Relaxed structures from a DFT study of interstitial Si near the interface of SiO2 on Si(001) (model 3)

They can include metastable forms and reference structures, such as a clean host or a free molecule. Learned potentials proposed many of the starting structures, and made any amorphous part.

A periodic cell (H12O138Si267, charge -1, net moment 1 μB), relaxed in HSE06:
417
Lattice="10.8886 10.8886 0 -10.8886 10.8886 0 0.5359 0.1607 30.0152" pbc="T T T"
O -8.068 8.197 0.173
O 2.824 8.195 0.165
O -2.565 2.71 0.269
O -2.561 13.603 0.266
Si 1.668 7.105 0.616
Si -6.948 9.317 0.647
Si 3.941 9.315 0.645
Si -6.474 15.011 0.641
Si 4.402 15.007 0.642
Si 1.668 17.994 0.625
Si -1.742 9.114 0.744
Si -9.591 12.172 0.725
Si 1.291 12.172 0.724
Si -3.431 7.386 0.787
Si -3.631 12.459 0.784
Si 7.255 12.455 0.787
Si -3.423 18.271 0.802
Si -1.734 19.999 0.767
Si -1.451 3.78 0.851
Si -1.45 14.671 0.856
Si 2.837 5.425 1.861
Si 2.832 16.311 1.869
Si -2.565 5.526 1.985
Si -5.303 8.214 1.963
Si 0.091 8.226 1.959
Si 5.586 8.215 1.965
Si -8.055 10.922 1.987
Si 2.83 10.923 1.982
Si -2.558 16.411 2.001
Si 0.098 19.101 1.989
Si -2.576 10.854 2.104
Si 8.308 10.852 2.115
Si -5.206 13.664 2.062
Si 5.672 13.661 2.06
Si 0.059 2.623 2.182
Si 0.06 13.513 2.186
Si 1.502 4.097 3.321
Si -6.658 6.77 3.278
Si 4.229 6.772 3.278
Si 1.447 9.575 3.344
Si -6.651 12.282 3.33
Si 4.227 12.279 3.334
Si 1.496 14.984 3.334
Si -3.912 4.17 3.401
Si -1.168 6.814 3.364
Si -9.427 9.573 3.362
Si -4.035 9.578 3.411
Si 6.846 9.576 3.424
Si -3.91 15.059 3.413
Si -1.167 17.687 3.398
Si -1.25 12.169 3.527
Si 9.641 12.167 3.527
Si -8.027 8.16 4.648
Si 2.842 8.165 4.631
Si -5.327 5.473 4.735
Si 0.172 5.466 4.712
Si -2.602 8.177 4.692
Si -8.016 13.638 4.693
Si 2.86 13.632 4.704
Si -5.323 16.371 4.739
Si -2.604 19.066 4.708
Si -2.597 2.75 4.757
Si -10.736 10.858 4.826
Si -5.34 10.943 4.762
Si 0.147 10.855 4.821
Si 5.531 10.941 4.771
Si -2.591 13.64 4.771
Si 0.171 16.329 4.752
Si 4.157 9.527 6.045
Si -1.206 4.124 6.053
Si -3.953 6.832 6.082
Si 1.525 6.823 6.064
Si -6.694 9.531 6.052
Si -1.255 9.503 6.113
Si -9.37 12.282 6.081
Si -3.968 12.292 6.115
Si 1.502 12.271 6.096
Si 6.924 12.285 6.109
Si -6.672 14.995 6.083
Si -1.209 14.984 6.114
Si 4.216 14.985 6.086
Si -3.964 17.732 6.098
Si 1.531 17.709 6.074
Si -1.256 20.401 6.118
Si 0.158 2.792 7.393
Si -2.589 5.447 7.424
Si 0.132 8.149 7.435
Si -5.325 8.192 7.434
Si 5.531 8.212 7.422
Si -8.023 10.898 7.423
Si 2.838 10.89 7.441
Si 0.143 19.05 7.434
Si 2.873 5.476 7.453
Si -2.6 10.905 7.455
Si 8.306 10.924 7.462
Si 0.136 13.612 7.469
Si 5.57 13.636 7.46
Si -5.314 13.652 7.461
Si 2.866 16.348 7.456
Si -2.589 16.358 7.451
Si -1.181 1.438 8.749
Si 1.516 4.095 8.791
Si -1.22 6.786 8.787
Si 4.228 6.83 8.819
Si 1.473 9.527 8.796
Si -3.976 9.553 8.806
Si 6.901 9.576 8.792
Si -6.678 12.271 8.78
Si -1.239 12.256 8.832
Si 4.204 12.259 8.785
Si -3.948 15.002 8.822
Si 1.506 14.97 8.808
Si 6.956 14.978 8.812
Si -1.183 17.686 8.802
Si 4.231 17.708 8.82
Si 1.52 20.408 8.766
Si 0.137 5.423 10.146
Si -2.604 8.148 10.114
Si 8.237 8.115 10.064
Si -10.642 10.978 10.057
Si 5.583 5.46 10.188
Si 2.839 8.185 10.17
Si -5.339 10.935 10.155
Si 0.125 10.876 10.173
Si 5.541 10.935 10.165
Si -8.009 13.625 10.161
Si -2.604 13.63 10.194
Si 2.869 13.611 10.165
Si 8.303 13.598 10.176
Si 0.141 16.306 10.167
Si 5.594 16.334 10.171
Si 2.854 19.071 10.17
Si 9.023 10.335 10.638
Si -1.221 4.084 11.519
Si -3.931 6.806 11.523
Si 1.499 6.768 11.506
Si -1.268 9.492 11.483
Si -6.694 9.585 11.514
Si 4.176 9.588 11.518
Si 1.513 12.238 11.512
Si -9.34 12.256 11.51
Si -4.012 12.29 11.547
Si -6.648 14.973 11.521
Si 4.227 14.978 11.533
Si 1.535 17.633 11.501
Si 6.847 12.315 11.552
Si -1.22 14.977 11.552
Si -3.919 17.707 11.563
Si -1.928 19.509 12.358
Si 0.163 2.701 12.825
Si 0.064 8.079 12.818
Si -5.316 8.211 12.808
Si 5.56 8.227 12.818
Si -2.674 10.839 12.805
Si 8.125 10.862 12.845
Si -2.577 5.436 12.904
Si 2.903 5.442 12.88
Si -8.033 10.914 12.938
Si 2.84 10.919 12.945
Si 0.167 13.592 12.854
Si -2.551 16.341 12.942
Si 2.906 16.324 12.897
Si 0.169 18.834 12.937
Si -5.334 13.664 12.984
Si 5.515 13.675 12.988
Si 9.618 12.166 14.018
Si 1.425 9.422 14.116
Si -1.284 12.194 14.064
Si 1.452 20.316 14.133
Si 1.55 4.04 14.197
Si 4.266 6.886 14.195
Si -4.008 9.517 14.241
Si 1.55 14.929 14.233
Si 4.278 17.767 14.2
Si -1.239 6.778 14.307
Si 6.823 9.526 14.298
Si -3.919 15.039 14.34
Si 6.951 15.032 14.319
Si -6.694 12.289 14.369
Si 4.178 12.29 14.385
Si -1.185 17.586 14.419
Si -0.009 10.734 15.379
Si 10.866 10.722 15.364
Si 2.797 8.158 15.52
Si -2.513 13.542 15.525
Si 8.355 13.509 15.469
Si 2.816 19.04 15.531
Si 0.197 5.367 15.558
Si -5.123 5.744 15.645
Si 5.751 5.753 15.643
Si -2.643 8.176 15.629
Si 8.24 8.159 15.615
Si 3.02 2.96 15.735
Si -5.316 10.888 15.665
Si 5.502 10.887 15.727
Si 0.212 16.187 15.673
Si 3.028 13.847 15.755
O 1.032 0.849 16.104
O 1.075 11.721 16.113
Si -0.816 3.618 16.718
Si 4.197 4.615 16.843
Si -0.789 14.448 16.831
Si 1.767 6.537 16.866
Si -6.881 9.613 16.887
Si 3.933 9.615 16.933
Si -1.502 9.74 16.888
Si 9.37 9.726 16.868
Si -3.631 12.023 16.907
Si 7.239 12.015 16.902
Si 4.217 15.502 16.859
Si 1.792 17.416 16.902
Si 0.791 2 17.213
O 2.303 2.597 17.221
Si 6.886 7.133 17.25
O 2.328 13.473 17.247
Si -3.983 7.117 17.253
Si 0.831 12.84 17.255
O 2.991 5.588 17.404
O -2.553 10.891 17.421
O 8.325 10.883 17.401
O 3.035 16.492 17.441
H -7.79 10.547 17.606
H 2.992 10.472 17.704
H -1.246 4.011 18.072
O -5.898 14.871 18.117
O 5.024 14.872 18.124
O 1.05 7.182 18.179
O -0.909 8.975 18.214
O -4.146 12.88 18.201
O 6.786 12.89 18.206
H -1.203 14.812 18.199
O 1.066 18.078 18.202
O -0.901 19.865 18.193
Si -5.508 8.528 18.384
Si 5.348 8.522 18.39
O 0.279 1.254 18.553
O 0.36 12.052 18.587
O -3.342 4.453 18.924
Si -0.28 7.666 18.938
Si -4.598 14.285 18.858
Si 6.315 14.28 18.873
O -3.362 15.342 18.885
O -1.35 17.316 18.931
Si -0.289 18.552 18.926
O -1.339 6.431 18.964
Si -2.913 6.016 19.134
Si -2.927 16.905 19.111
O -4.893 9.801 19.246
O 5.961 9.804 19.244
O -6.118 7.513 19.533
O 4.767 7.502 19.551
Si 0.01 1.236 20.136
Si 0.049 12.096 20.162
O 0.164 8.121 20.426
O -5.063 14.004 20.365
O 5.835 13.985 20.372
O 0.124 19.006 20.424
O -1.542 12.03 20.513
O 9.314 12.065 20.514
O 0.655 2.584 20.715
O -3.178 6.315 20.726
Si -5.226 10.381 20.723
Si 5.637 10.388 20.721
O -10.212 10.761 20.718
O 0.664 13.472 20.708
O -3.179 17.187 20.709
O 0.717 10.756 20.794
O -6.205 11.66 20.761
O 4.65 11.663 20.763
O -7.64 13.809 21.028
O 3.252 13.839 21.025
Si -6.326 7.659 21.134
Si 4.567 7.659 21.152
Si -6.167 13.211 21.224
Si 4.713 13.212 21.226
O 1.602 4.936 21.434
Si 0.056 9.407 21.397
O -3.836 10.856 21.372
O 7.025 10.879 21.362
O 1.587 15.838 21.427
Si 0.025 20.314 21.364
O 3.049 7.238 21.507
O -5.969 9.19 21.542
O 3.04 18.137 21.48
Si 1.784 3.316 21.592
O 4.907 9.196 21.551
O 9.337 9.7 21.629
Si -2.28 11.104 21.63
Si 8.58 11.127 21.622
Si 1.783 14.22 21.587
O -1.523 9.677 21.65
O -5.37 6.68 21.983
O 5.54 6.698 22.005
Si -3.88 6.101 22.173
Si -3.86 16.993 22.168
Si 2.344 6.049 22.34
Si 2.329 16.959 22.325
O -3.92 4.545 22.637
O -3.91 15.439 22.641
O 0.793 9.118 22.794
O -5.661 13.393 22.753
O 5.215 13.389 22.757
O 0.772 20.051 22.762
O 1.537 2.8 23.098
O 3.493 5.23 23.13
O -2.13 11.811 23.066
O 8.734 11.821 23.063
O 1.536 13.702 23.092
O 3.47 16.142 23.127
O -3.12 17.83 23.345
O -3.173 6.939 23.368
O 1.344 17.595 23.428
O 1.361 6.665 23.457
Si -4.679 14.37 23.591
Si 6.196 14.37 23.593
H 1.98 3.225 23.836
H 1.969 14.132 23.833
Si 0.677 18.967 23.949
Si 0.668 8.028 23.97
O -0.864 7.703 24.261
O -0.847 18.651 24.297
O -3.664 13.437 24.427
O 7.207 13.441 24.438
Si -2.785 12.084 24.505
Si 8.089 12.088 24.508
Si 3.934 5.098 24.665
Si -2.308 7.201 24.708
O -5.551 15.204 24.671
O 5.321 15.213 24.662
Si 3.921 16.002 24.658
Si -2.287 18.105 24.703
O -3.694 10.802 24.944
O 7.184 10.803 24.945
O 2.746 4.209 25.328
O 4.079 6.551 25.338
O 1.341 8.595 25.305
O 2.735 15.116 25.327
O 4.076 17.451 25.334
O 1.397 19.543 25.255
O -2.173 5.808 25.536
O -1.559 12.33 25.526
O 9.322 12.331 25.523
O -2.144 16.709 25.525
O -2.928 8.364 25.66
O 7.944 8.36 25.654
O -5.439 8.821 25.744
O 5.438 8.822 25.745
H 2.828 10.568 25.844
Si -3.996 9.551 25.937
Si 6.882 9.55 25.935
H -8.029 10.611 25.9
O 0.766 2.682 26.177
O 0.768 13.581 26.171
Si -6.335 7.649 26.434
Si 4.549 7.644 26.435
Si -8.729 9.44 26.44
Si 2.141 9.417 26.44
Si -0.727 2.228 26.649
Si 2.041 3.562 26.629
Si -0.724 13.125 26.647
Si 2.042 14.458 26.628
O -1.523 3.604 26.993
Si -1.91 5.182 27.005
O -1.522 14.5 26.986
Si -1.901 16.08 26.997
O -7.638 8.383 27.053
O 3.244 8.375 27.054
O -7.751 13.508 27.342
O 3.14 13.509 27.329
O -3.958 10.176 27.437
O 6.927 10.174 27.436
O -5.566 15.028 27.432
O 5.322 15.027 27.432
O -5.483 6.819 27.542
O 5.403 6.82 27.547
O 1.633 4.767 27.61
O 1.107 9.96 27.562
O 1.638 15.655 27.621
O 1.095 20.833 27.552
O -0.69 6.02 27.695
O -0.684 16.912 27.697
O -3.271 5.361 27.849
O -5.511 12.327 27.766
O 5.378 12.328 27.769
O -3.269 16.261 27.829
O -0.528 12.074 27.868
O 10.354 12.059 27.867
Si -6.305 13.707 28.029
Si 4.581 13.707 28.026
Si -4.849 16.327 28.111
Si 6.035 16.325 28.115
Si -4.727 11.114 28.512
Si 6.161 11.112 28.512
Si 0.584 5.523 28.572
Si 0.141 10.768 28.576
Si 11.033 10.759 28.577
Si 0.587 16.415 28.579
O -0.968 9.748 29.181
O 9.935 9.74 29.203
O 1.392 6.714 29.302
O -5.775 10.187 29.326
O 5.112 10.187 29.325
O 1.392 17.607 29.311
H -3.19 7.304 29.373
H -3.168 18.182 29.386
O -3.666 11.818 29.496
O 7.223 11.812 29.498
O 0.012 4.458 29.63
O -6.474 14.019 29.607
O 4.4 14.021 29.603
O 0.012 15.353 29.637
H 2.368 13.264 29.748
O -5.101 16.239 29.713
O 5.77 16.242 29.716
H 2.385 2.382 29.762
O -9.913 11.239 29.871
O 0.954 11.238 29.885
